Relaxed structures from a DFT study of Ti on Ga's site at the As core of the 90° Shockley partial in GaAs (F-43m)

They can include metastable forms and reference structures, such as a clean host or a free molecule. Learned potentials proposed many of the starting structures, and made any amorphous part.

The defect in the dipole's cell (As288Ga287Ti, net moment 1 μB), relaxed in r2SCAN:
576
Lattice="19.6274 -19.6999 0.0151 21.968 19.6999 -0.0305 0 0 16.0337" pbc="T T T"
As 20.43 -16.826 0.01
Ga 22.722 -15.998 0.011
As 15.678 -13.53 0.01
As 22.622 -13.541 0.009
Ga 18.001 -12.709 0.012
As 10.98 -10.248 0.021
As 17.967 -10.249 0.01
As 24.877 -10.238 0.003
Ga 20.286 -9.435 0.009
As 20.314 -6.976 0.011
As 27.198 -6.991 0.006
Ga 22.627 -6.152 0.013
Ga 8.596 -6.113 0.017
Ga 15.703 -6.138 0.001
As 8.503 -3.658 0.017
As 22.765 -3.692 0
As 29.563 -3.749 0.008
Ga 3.81 -2.865 0.014
Ga 18.191 -2.867 0
As 18.536 -0.423 0
Ga 1.104 0.416 0.021
As 35.444 2.828 0.002
As 21.143 2.871 -0.005
As 14.36 2.998 -0.01
Ga 16.641 3.749 -0.001
Ga 23.472 3.709 -0.008
Ga 37.756 3.712 -0.013
As 30.601 6.109 0.03
As 16.711 6.184 0.005
As 23.582 6.164 -0.004
Ga 19.004 6.99 -0.003
Ga 25.911 6.979 0
Ga 32.938 6.963 -0.001
As 12.138 9.389 0.002
As 19.023 9.437 0.001
As 25.947 9.439 -0.003
Ga 14.429 10.198 0.027
Ga 21.32 10.265 -0.007
Ga 28.272 10.264 0.01
As 21.282 12.72 -0.012
As 28.247 12.727 -0.007
Ga 16.696 13.463 -0.008
Ga 23.584 13.545 -0.014
As 23.473 15.999 -0.023
Ga 18.848 16.799 -0.022
Ga 29.508 -6.209 0.057
As 3.445 -0.415 0.078
Ga 7.908 0.396 0.058
Ga 30.586 3.624 0.084
As 14.416 12.638 0.076
Ga 31.871 -3.016 0.211
Ga 13.889 0.616 0.269
As 32.428 -0.626 0.722
Ga 11.645 0.606 1.303
As 34.722 -0.616 1.74
Ga 12.178 -6.047 1.943
As 12.241 -3.566 1.852
As 28.79 -0.472 1.944
Ga 24.327 0.429 1.93
As 10.97 2.927 1.896
Ga 8.703 7.007 1.947
As 16.981 -16.815 2.011
Ga 19.287 -15.984 2.016
As 19.169 -13.532 2.013
As 26.045 -13.508 1.99
Ga 14.471 -12.741 2.016
Ga 21.476 -12.715 2.011
As 14.465 -10.259 2.01
As 21.438 -10.26 2.009
As 28.304 -10.262 1.992
Ga 30.614 -9.518 2.008
Ga 9.817 -9.385 2.03
Ga 16.8 -9.431 2.016
Ga 23.739 -9.434 2.009
As 30.609 -7.091 2.03
As 16.836 -6.964 2.021
As 23.764 -6.982 2.009
As 9.829 -6.894 2.016
Ga 19.172 -6.151 2.016
Ga 26.069 -6.176 2.003
As 5.025 -3.668 2.026
As 19.306 -3.691 2.017
As 26.165 -3.717 1.996
Ga 35.105 -3.036 2.005
Ga 21.643 -2.856 2.001
Ga 28.467 -2.93 2.004
Ga 14.685 -2.808 1.979
As 21.973 -0.408 1.983
Ga 17.502 0.411 2.031
Ga 39.271 0.432 1.97
As 4.237 2.871 2
As 17.717 2.868 2.004
As 24.637 2.875 1.985
Ga 34.155 3.577 2.007
Ga 20.019 3.698 2.002
Ga 27.009 3.673 1.994
Ga 6.492 3.751 1.961
Ga 13.214 3.811 1.972
As 27.088 6.142 1.998
As 34.1 6.077 1.994
As 13.274 6.229 2.007
As 20.128 6.154 2.002
Ga 29.436 6.949 2.04
Ga 15.576 6.98 2.011
Ga 22.435 6.988 2.001
As 15.583 9.416 2.027
As 22.472 9.446 1.999
As 29.463 9.435 2.014
Ga 17.872 10.238 2.008
Ga 24.786 10.274 2
As 17.838 12.686 2.007
As 24.762 12.734 1.994
Ga 20.121 13.524 1.995
Ga 27.08 13.572 2
As 20.004 15.977 1.981
Ga 22.284 16.817 1.979
As 21.956 19.273 1.985
Ga 32.891 -6.304 2.116
Ga 7.346 -2.791 2.064
As 15.212 -0.399 2.06
Ga 4.647 0.423 2.065
As 31.708 2.775 2.136
As 32.853 -3.872 2.235
As 7.03 -0.339 2.203
Ga 31.034 0.4 2.45
As 11.757 -0.361 3.634
Ga 11.193 -2.749 3.913
As 38.074 -0.429 3.913
Ga 27.644 0.41 3.897
Ga 35.692 0.417 3.877
Ga 9.858 3.798 3.925
As 9.846 6.23 3.943
As 20.439 -16.823 4.018
Ga 22.732 -15.995 4.022
As 15.676 -13.541 4.015
As 22.618 -13.545 4.015
Ga 18 -12.717 4.015
Ga 24.91 -12.723 4.009
As 10.981 -10.258 4.026
As 17.97 -10.259 4.014
As 24.864 -10.276 4.01
Ga 27.16 -9.479 4
Ga 13.304 -9.384 4.006
Ga 20.29 -9.441 4.013
As 20.325 -6.983 4.012
As 27.154 -7.045 4.008
As 13.322 -6.896 3.984
Ga 29.461 -6.332 4.011
Ga 22.637 -6.153 4.009
Ga 15.678 -6.107 4.022
Ga 8.674 -5.998 4.027
As 29.458 -3.916 3.992
As 36.237 -3.768 4.028
As 22.759 -3.697 4.002
As 15.778 -3.641 4.03
As 8.7 -3.491 4.031
Ga 3.785 -2.876 4.018
Ga 25.073 -2.874 3.996
Ga 18.161 -2.847 4.017
As 3.442 -0.422 4.018
As 25.347 -0.42 3.971
Ga 1.126 0.422 3.994
Ga 14.056 0.392 4.048
Ga 20.873 0.422 4.022
As 28.148 2.833 4.021
As 14.288 2.865 3.959
As 21.155 2.873 4.002
As 35.415 2.86 3.994
As 7.574 2.997 3.99
Ga 16.581 3.681 4.002
Ga 23.486 3.705 3.994
Ga 37.754 3.702 3.977
As 16.683 6.136 4.013
As 23.596 6.167 3.999
Ga 32.94 6.949 4.008
Ga 12.137 7.01 4.006
Ga 18.982 6.959 4.006
Ga 25.925 6.992 3.999
As 12.131 9.437 4.015
As 19.013 9.412 4.006
As 25.97 9.461 3.999
Ga 14.439 10.191 4.038
Ga 21.309 10.25 4.004
Ga 28.301 10.305 4.009
As 21.277 12.706 3.998
As 28.307 12.788 3.999
Ga 16.692 13.481 4.016
Ga 23.576 13.534 3.995
As 23.456 15.987 3.985
Ga 18.851 16.819 3.978
As 18.525 -0.405 4.075
Ga 30.569 3.615 4.13
As 30.596 6.101 4.072
As 14.428 12.621 4.076
Ga 31.667 -3.043 4.238
Ga 8.07 0.607 4.289
As 31.153 -0.637 4.767
Ga 10.309 0.598 5.327
As 28.849 -0.617 5.755
As 34.777 -0.479 5.925
Ga 39.25 0.421 5.927
As 10.941 2.921 5.907
As 16.959 -16.823 6.015
Ga 19.272 -15.996 6.02
As 19.16 -13.54 6.022
As 26.044 -13.505 6.027
Ga 14.508 -12.699 6.019
Ga 21.47 -12.724 6.021
As 21.43 -10.268 6.02
As 28.308 -10.261 6.004
As 14.484 -10.232 6.006
Ga 30.608 -9.486 6.031
Ga 9.817 -9.389 6.03
Ga 16.816 -9.422 6.016
Ga 23.732 -9.445 6.013
As 30.609 -7.055 6.018
As 16.852 -6.963 6.01
As 23.751 -6.994 6.014
As 9.828 -6.899 6.029
Ga 19.185 -6.151 6.013
Ga 26.056 -6.204 6.013
Ga 12.175 -6.05 6.008
As 26.126 -3.756 6.008
As 4.999 -3.698 6.014
As 19.316 -3.696 6.008
As 12.229 -3.563 6.006
Ga 28.423 -3.022 5.976
Ga 21.651 -2.862 6.008
Ga 35.08 -2.943 6.014
Ga 7.306 -2.81 6.014
As 21.988 -0.416 6.017
Ga 24.305 0.441 5.995
As 4.234 2.877 6.014
As 17.697 2.864 6.013
As 24.62 2.886 6.006
Ga 13.232 3.708 5.971
Ga 20.014 3.687 6.005
Ga 26.974 3.706 5.997
Ga 34.234 3.694 6.036
Ga 6.499 3.755 6.019
As 20.124 6.146 6.009
As 13.259 6.158 5.992
As 27.076 6.166 6.011
As 34.154 6.156 6.01
Ga 8.709 7 5.965
Ga 15.556 6.955 6.018
Ga 22.434 6.977 6.004
Ga 29.42 6.977 6.047
As 15.576 9.398 6.038
As 22.47 9.435 6.006
As 29.457 9.454 6.022
Ga 17.87 10.218 6.011
Ga 24.784 10.259 6.004
As 17.85 12.665 6.003
As 24.752 12.717 5.999
Ga 20.124 13.53 5.999
Ga 27.067 13.549 5.997
As 20.007 15.988 5.986
Ga 22.289 16.827 5.988
As 21.975 19.287 5.964
Ga 32.904 -6.289 6.086
Ga 14.642 -2.78 6.057
As 6.749 -0.401 6.095
Ga 4.469 0.414 6.055
Ga 17.326 0.419 6.072
As 31.908 2.827 6.149
As 32.868 -3.855 6.167
As 14.933 -0.332 6.199
Ga 32.55 0.445 6.457
As 10.199 -0.387 7.637
Ga 10.815 -2.774 7.913
As 25.506 -0.419 7.935
Ga 27.895 0.431 7.885
Ga 35.931 0.395 7.88
Ga 9.873 3.769 7.927
As 20.43 -16.825 8.027
Ga 22.723 -15.997 8.027
As 15.679 -13.529 8.027
As 22.623 -13.539 8.025
Ga 18.002 -12.708 8.028
Ga 24.906 -12.68 8.018
As 10.981 -10.248 8.038
As 17.968 -10.249 8.026
As 24.879 -10.236 8.018
Ga 13.314 -9.412 8.015
Ga 20.288 -9.434 8.024
Ga 27.183 -9.437 8.008
As 20.319 -6.975 8.023
As 27.203 -6.988 8.015
As 13.355 -6.94 7.991
Ga 22.634 -6.151 8.016
Ga 29.507 -6.191 7.993
Ga 8.596 -6.113 8.034
Ga 15.703 -6.138 8.018
As 36.233 -3.793 8
As 8.503 -3.658 8.034
As 15.833 -3.683 8.013
As 22.762 -3.691 8.016
As 29.56 -3.732 8.018
Ga 3.81 -2.864 8.031
Ga 18.192 -2.867 8.018
Ga 25.08 -2.862 8.006
As 18.536 -0.424 8.018
As 38.226 -0.434 7.964
Ga 1.105 0.416 8.038
Ga 20.856 0.422 8.001
As 35.445 2.83 8.018
As 7.63 2.878 8
As 21.143 2.871 8.013
As 28.184 2.867 7.977
As 14.36 2.999 8.009
Ga 16.642 3.75 8.017
Ga 23.473 3.709 8.01
Ga 37.757 3.714 8.004
As 30.602 6.11 8.046
As 9.84 6.203 7.964
As 16.711 6.185 8.023
As 23.583 6.164 8.014
Ga 12.139 6.972 7.994
Ga 19.004 6.99 8.015
Ga 25.911 6.979 8.018
Ga 32.939 6.963 8.016
As 12.136 9.404 8.002
As 19.024 9.437 8.019
As 25.947 9.439 8.015
Ga 14.432 10.204 8.042
Ga 21.32 10.265 8.01
Ga 28.272 10.264 8.027
As 21.282 12.72 8.007
As 28.247 12.728 8.011
Ga 16.706 13.466 7.999
Ga 23.584 13.545 8.004
As 23.473 16 7.994
Ga 18.852 16.801 7.994
As 3.446 -0.415 8.094
Ga 7.908 0.397 8.075
Ga 30.586 3.625 8.099
As 14.428 12.644 8.068
Ga 31.872 -3.014 8.227
Ga 13.889 0.617 8.287
As 32.431 -0.624 8.738
Ga 11.645 0.608 9.32
As 34.725 -0.613 9.756
As 30.642 -7.074 9.948
As 12.242 -3.566 9.869
Ga 24.329 0.428 9.948
As 10.97 2.929 9.913
As 16.98 -16.815 10.028
Ga 19.286 -15.985 10.032
As 19.169 -13.533 10.029
As 26.046 -13.508 10.006
Ga 14.472 -12.741 10.033
Ga 21.476 -12.716 10.027
As 14.466 -10.259 10.026
As 21.438 -10.261 10.025
As 28.302 -10.254 10.012
Ga 30.617 -9.514 10.014
Ga 9.817 -9.385 10.046
Ga 16.802 -9.431 10.032
Ga 23.741 -9.437 10.026
As 16.84 -6.964 10.037
As 23.758 -6.983 10.018
As 9.829 -6.894 10.033
Ga 19.176 -6.152 10.03
Ga 26.059 -6.171 10.008
Ga 12.179 -6.047 9.96
As 5.024 -3.668 10.043
As 19.307 -3.691 10.034
As 26.165 -3.714 10.01
Ga 35.113 -3.032 10.02
Ga 21.644 -2.858 10.018
Ga 28.463 -2.904 10.012
Ga 14.686 -2.808 9.996
As 28.789 -0.454 9.952
As 21.974 -0.41 10.001
Ga 17.502 0.411 10.048
Ga 39.271 0.433 9.987
As 4.237 2.871 10.016
As 17.718 2.868 10.021
As 24.638 2.874 10.003
Ga 34.156 3.579 10.024
Ga 20.02 3.699 10.02
Ga 27.009 3.672 10.013
Ga 6.493 3.752 9.978
Ga 13.212 3.818 9.987
As 27.089 6.141 10.016
As 34.101 6.078 10.011
As 13.27 6.238 10.021
As 20.128 6.154 10.019
Ga 8.703 7.013 9.964
Ga 15.574 6.983 10.027
Ga 22.435 6.988 10.019
As 15.581 9.42 10.043
As 22.472 9.446 10.017
As 29.463 9.435 10.031
Ga 17.87 10.24 10.024
Ga 24.786 10.273 10.017
As 17.833 12.688 10.023
As 24.762 12.734 10.012
Ga 20.117 13.524 10.013
Ga 27.079 13.572 10.018
As 20.004 15.978 9.999
Ga 22.284 16.817 9.996
As 21.956 19.273 10.001
Ga 32.921 -6.297 10.108
Ga 7.346 -2.791 10.081
As 15.213 -0.399 10.078
Ga 4.647 0.423 10.082
Ga 29.436 6.948 10.057
As 32.864 -3.867 10.247
As 7.03 -0.338 10.22
As 31.708 2.778 10.152
Ga 31.036 0.404 10.464
As 11.756 -0.361 11.65
Ga 11.193 -2.749 11.93
As 38.074 -0.429 11.93
Ga 27.647 0.405 11.917
Ga 35.692 0.417 11.895
Ga 9.858 3.8 11.941
As 20.436 -16.826 12.035
Ga 22.729 -16 12.038
As 22.612 -13.552 12.032
As 15.676 -13.541 12.032
Ga 18 -12.717 12.032
Ga 24.904 -12.737 12.027
As 10.981 -10.258 12.043
As 17.97 -10.259 12.031
As 24.849 -10.295 12.03
Ga 27.137 -9.492 12.023
Ga 13.305 -9.384 12.022
Ga 20.29 -9.441 12.03
As 27.098 -7.06 12.034
As 20.326 -6.984 12.028
As 13.324 -6.896 12
Ti 29.476 -6.38 12.02
Ga 22.64 -6.155 12.027
Ga 15.681 -6.107 12.038
Ga 8.674 -5.998 12.044
As 29.46 -3.912 11.979
As 36.236 -3.768 12.046
As 22.761 -3.699 12.02
As 15.779 -3.642 12.047
As 8.7 -3.491 12.048
Ga 3.784 -2.877 12.035
Ga 25.075 -2.876 12.013
Ga 18.162 -2.848 12.035
As 3.442 -0.422 12.034
As 25.349 -0.422 11.988
Ga 1.124 0.419 12.011
Ga 20.874 0.421 12.039
As 28.15 2.829 12.041
As 14.286 2.868 11.974
As 21.156 2.872 12.02
As 35.415 2.86 12.012
As 7.574 2.997 12.007
Ga 16.58 3.682 12.019
Ga 23.487 3.704 12.011
Ga 37.754 3.701 11.994
As 16.681 6.138 12.029
As 9.846 6.232 11.959
As 23.596 6.166 12.016
Ga 32.941 6.949 12.025
Ga 12.135 7.021 12.021
Ga 18.98 6.961 12.022
Ga 25.926 6.99 12.017
As 12.125 9.449 12.033
As 19.011 9.413 12.023
As 25.97 9.46 12.017
Ga 21.307 10.251 12.021
Ga 28.301 10.304 12.026
As 21.273 12.706 12.016
As 28.307 12.788 12.016
Ga 16.685 13.481 12.035
Ga 23.573 13.533 12.013
As 23.455 15.987 12.003
Ga 18.85 16.819 11.996
As 18.526 -0.406 12.092
Ga 14.055 0.395 12.064
Ga 30.57 3.615 12.148
As 30.596 6.101 12.089
Ga 14.436 10.194 12.055
As 14.418 12.624 12.094
Ga 31.669 -3.035 12.249
Ga 8.07 0.607 12.306
As 31.159 -0.632 12.784
Ga 10.309 0.598 13.344
As 28.858 -0.63 13.772
As 34.775 -0.48 13.943
Ga 39.249 0.42 13.944
As 10.94 2.921 13.922
As 16.957 -16.824 14.033
Ga 19.271 -15.997 14.037
As 19.158 -13.542 14.04
As 26.043 -13.509 14.045
Ga 14.509 -12.698 14.036
Ga 21.467 -12.726 14.039
As 21.426 -10.271 14.038
As 28.306 -10.267 14.023
As 14.484 -10.232 14.023
Ga 9.817 -9.389 14.047
Ga 16.816 -9.422 14.033
Ga 23.727 -9.45 14.033
As 16.853 -6.963 14.027
As 23.732 -6.999 14.044
As 9.828 -6.899 14.045
Ga 19.186 -6.151 14.031
Ga 26.03 -6.207 14.045
Ga 12.175 -6.05 14.025
As 26.129 -3.76 14.024
As 4.999 -3.698 14.031
As 19.318 -3.696 14.026
As 12.229 -3.563 14.022
Ga 28.433 -3.038 13.992
Ga 21.653 -2.864 14.026
Ga 35.073 -2.946 14.032
Ga 7.306 -2.81 14.03
As 21.99 -0.417 14.034
Ga 24.307 0.439 14.013
As 4.232 2.875 14.031
As 17.696 2.865 14.028
As 24.621 2.884 14.024
Ga 13.231 3.71 13.986
Ga 20.013 3.687 14.02
Ga 26.976 3.701 14.016
Ga 6.498 3.751 14.037
As 20.123 6.147 14.025
As 13.256 6.16 14.007
As 27.077 6.162 14.029
As 34.155 6.157 14.028
Ga 8.708 6.997 13.982
Ga 15.553 6.956 14.034
Ga 22.433 6.977 14.02
As 22.469 9.435 14.022
As 29.457 9.453 14.039
Ga 17.867 10.219 14.028
Ga 24.783 10.259 14.02
As 17.84 12.666 14.025
As 24.752 12.717 14.015
Ga 20.117 13.529 14.017
Ga 27.067 13.548 14.013
As 20.005 15.987 14.005
Ga 22.287 16.826 14.006
As 21.973 19.285 13.982
Ga 30.613 -9.498 14.072
As 30.618 -7.069 14.12
Ga 32.911 -6.295 14.123
Ga 14.641 -2.78 14.073
As 6.749 -0.402 14.111
Ga 4.469 0.412 14.072
Ga 17.326 0.419 14.088
Ga 34.235 3.695 14.054
Ga 29.42 6.976 14.065
As 15.573 9.399 14.055
As 32.86 -3.86 14.184
As 14.933 -0.331 14.214
As 31.909 2.829 14.168
Ga 32.552 0.448 14.477
As 10.198 -0.388 15.654
Ga 10.815 -2.774 15.93
Ga 27.9 0.418 15.909
Ga 35.929 0.391 15.898
Ga 9.873 3.766 15.944
Ga 24.905 -12.682 16.035
Ga 13.314 -9.413 16.032
Ga 27.181 -9.44 16.025
As 13.354 -6.94 16.008
As 36.226 -3.795 16.018
As 15.832 -3.683 16.029
Ga 25.086 -2.863 16.023
As 25.507 -0.42 15.954
As 38.224 -0.436 15.982
Ga 20.855 0.422 16.016
As 7.629 2.876 16.017
As 28.186 2.858 15.996
As 9.84 6.199 15.981
Ga 12.141 6.962 16.016
